Computed values

With PBEsol, we obtain for Fe2Co2Pd3Ni in P2/m ((001) biaxial strain, ε = +1.6%) a density of states within about 0.2 eV of the Fermi energy of 0.953 states/eV per atom, a spin polarisation of the electronic states near the Fermi level of -69.22 % and a maximum local spin moment of 2.939 μB. Calculations on ZrTiN2 in P-6m2 with LDA (VWN) yield a density of states within about 0.2 eV of the Fermi energy of 0.272 states/eV per atom. Calculations on Pb2Ge5C in P3m1 (with the lattice vectors of Sn2Ge5C) with PBEsol yield a density of states within about 0.2 eV of the Fermi energy of 0.290 states/eV per atom. Calculations on Sb4Bi3I3 in C2/m with PBE yield a density of states within about 0.2 eV of the Fermi energy of 0.618 states/eV per atom. Calculations on Cd3CuO4 in C2/m with PBE+D3 yield a density of states within about 0.2 eV of the Fermi energy of 0.043 states/eV per atom, a spin polarisation of the electronic states near the Fermi level of -79.01 % and a maximum local spin moment of 0.739 μB. With PBEsol, we obtain for Nb2CN in R-3m ((10-10) biaxial strain, ε = -1%) a density of states within about 0.2 eV of the Fermi energy of 0.317 states/eV per atom, a Fermi velocity averaged over the Fermi surface of 7.389 10⁵ m/s, an elastic strain energy of 4.589 meV per atom and an average in-plane stress (tensile positive) of -6.491 GPa. Calculations on WMo in Cmme (at 3 GPa) with PBEsol yield a density of states within about 0.2 eV of the Fermi energy of 0.548 states/eV per atom and a Fermi velocity averaged over the Fermi surface of 7.439 10⁵ m/s. With r²SCAN, we obtain for ScInTe2Se in P2/m a density of states within about 0.2 eV of the Fermi energy of 0.438 states/eV per atom. With PBE, we obtain for HfMo3N4 in P-3m1 (-4.5% biaxial strain in (0001), no Poisson relaxation) a density of states within about 0.2 eV of the Fermi energy of 0.334 states/eV per atom, an elastic strain energy of 105.8 meV per atom and an average in-plane stress (tensile positive) of -39.47 GPa. Calculations on Fe5Co2Ni3 in P2/m ([010] axis strained uniaxially by +2%) with SCAN yield a density of states within about 0.2 eV of the Fermi energy of 0.714 states/eV per atom, a spin polarisation of the electronic states near the Fermi level of -61.63 % and a maximum local spin moment of 2.850 μB. With PBEsol, we obtain for Mo3TlN in Pm-3m (on the lattice of Ti3TlN) a density of states within about 0.2 eV of the Fermi energy of 0.628 states/eV per atom. With rev-vdW-DF2, we obtain for Ga2Se2Te in R-3m a density of states within about 0.2 eV of the Fermi energy of 0.301 states/eV per atom. Calculations on Fe2CoPt3Ni2 in Pmmm with PW91 yield a density of states within about 0.2 eV of the Fermi energy of 0.618 states/eV per atom, a spin polarisation of the electronic states near the Fermi level of -41.11 % and a maximum local spin moment of 3.009 μB. Calculations on Fe2Pt3Mn3 in P-4m2 with PBE (remark: not the ground state; doubtful) yield a density of states within about 0.2 eV of the Fermi energy of 1.095 states/eV per atom. With PBEsol, we obtain for fluorite-type PtIn2 (under 2 GPa pressure) a density of states within about 0.2 eV of the Fermi energy of 0.373 states/eV per atom and a Fermi velocity averaged over the Fermi surface of 11.53 10⁵ m/s. Calculations on VAg3 in Pm-3m with LAK yield a density of states within about 0.2 eV of the Fermi energy of 0.374 states/eV per atom, a Fermi velocity averaged over the Fermi surface of 4.390 10⁵ m/s, a spin polarisation of the electronic states near the Fermi level of 2.70 % and a maximum local spin moment of 2.806 μB. With PBE, we obtain for CuAuTe2 in R-3m a density of states within about 0.2 eV of the Fermi energy of 0.515 states/eV per atom and a Fermi velocity averaged over the Fermi surface of 8.139 10⁵ m/s. With PBEsol, we obtain for Ba2PdO3 in Immm (+3% biaxial strain in the (001) plane, other dimensions held) a density of states within about 0.2 eV of the Fermi energy of 0.192 states/eV per atom, an elastic strain energy of 20.16 meV per atom and an average in-plane stress (tensile positive) of 5.890 GPa. With PBE, we obtain for L10 NiFe in P4/mmm a density of states within about 0.2 eV of the Fermi energy of 0.638 states/eV per atom, a Fermi velocity averaged over the Fermi surface of 4.636 10⁵ m/s, a spin polarisation of the electronic states near the Fermi level of -46.49 %, a maximum local spin moment of 2.659 μB, a modulus of rigidity (Hill average) of 86.87 GPa and a polycrystalline Young's modulus (Hill) of 227.5 GPa. In the lab, Fe0.5Ni0.5 (alloy, Fm-3m) shows an ordered moment of 2.6 μB (for Fe, neutron diffraction and magnetometry). Calculations on aluminum antimonide in I-4m2 with PBEsol+D3(BJ) yield a density of states within about 0.2 eV of the Fermi energy of 0.373 states/eV per atom, a Fermi velocity averaged over the Fermi surface of 11.94 10⁵ m/s and a ΔE relative to the ZB phase of 84.81 meV per atom. Calculations on La2HgSnO6 in P4/mmm with PBEsol (remark: doubtful) yield a density of states within about 0.2 eV of the Fermi energy of 0.260 states/eV per atom. Calculations on Ti3Co2Al2 in C2/m ((001) biaxial strain, ε = -1.5%) with PBEsol yield a density of states within about 0.2 eV of the Fermi energy of 0.874 states/eV per atom, an elastic strain energy of 3.750 meV per atom and an average in-plane stress (tensile positive) of -2.914 GPa. Calculations on Y3GaP4 in Pm-3m (on the lattice of Y3InP4) with PBEsol (remark: doubtful) yield a density of states within about 0.2 eV of the Fermi energy of 0.298 states/eV per atom. Calculations on a freestanding sheet of Ta2SiSe2 with PBE+rVV10L yield a density of states within about 0.2 eV of the Fermi energy of 0.341 states/eV per atom. With vdW-DF-C09, we obtain for Fe4PtNi3 in C2/m a density of states within about 0.2 eV of the Fermi energy of 0.611 states/eV per atom, a spin polarisation of the electronic states near the Fermi level of -38.57 % and a maximum local spin moment of 2.647 μB. Calculations on CoNi2Pd in P2/m with PBEsol yield a density of states within about 0.2 eV of the Fermi energy of 1.355 states/eV per atom, a Fermi velocity averaged over the Fermi surface of 2.559 10⁵ m/s, a spin polarisation of the electronic states near the Fermi level of -78.01 % and a maximum local spin moment of 1.880 μB. Calculations on Ba2NbTiO6 in P4/mmm (+2% biaxial strain in the (110) plane) with PBE yield a density of states within about 0.2 eV of the Fermi energy of 0.211 states/eV per atom. Calculations on PbSiGe2 in P-4m2 with optB88-vdW yield a density of states within about 0.2 eV of the Fermi energy of 0.111 states/eV per atom, a modulus of rigidity (Hill average) of 26.76 GPa, a polycrystalline Young's modulus (Hill) of 67.51 GPa, a C11 of 86.23 GPa, a C12 of 22.47 GPa and a C13 of 33.69 GPa. With PBE, we obtain for TaNbRu2 in P4/mmm ((100) biaxial strain, ε = +3%) a density of states within about 0.2 eV of the Fermi energy of 0.879 states/eV per atom. Calculations on corundum-type titanium(III) oxide ([0001] axis strained uniaxially by +0.5%) with PBE (remark: doubtful) yield a density of states within about 0.2 eV of the Fermi energy of 0.443 states/eV per atom. With r²SCAN, we obtain for a freestanding sheet of CoPd5Br2 a density of states within about 0.2 eV of the Fermi energy of 0.805 states/eV per atom, a spin polarisation of the electronic states near the Fermi level of -43.53 % and a maximum local spin moment of 2.445 μB. Calculations on CeCu3GaAl in P2/m with RPBE (remark: doubtful) yield a density of states within about 0.2 eV of the Fermi energy of 0.903 states/eV per atom.